Simulation summary

Sn2GeSi (R-3m, no. 166), +2.4% biaxial strain parallel to (11-20) / r²SCAN (remark: doubtful) / strain energy: 10.45 meV/atom
Ti3Co5Al4 (Pmm2), +3% biaxial strain in the (010) plane / EAM (force field) (remark: doubtful: it relaxed to a cell whose proportions differ from the given one's by over 8%) / strain energy: 11.72 meV/atom / direction-averaged in-plane stress σip (positive for tension): 3.740 GPa
sodium aurate (Cmcm, no. 63), [010] axis strained uniaxially by +1% / PBEsol / strain energy: 0.412 meV/atom / tension-positive uniaxial stress: 0.972 GPa
Al3InBAs5 (R3m, no. 160), +1.5% [11-20]/[1-100] shear strain / PBEsol (remark: doubtful: the k-mesh, or the interpolation on it, may be too coarse) / strain energy: 0.367 meV/atom / stress in shear: 0.450 GPa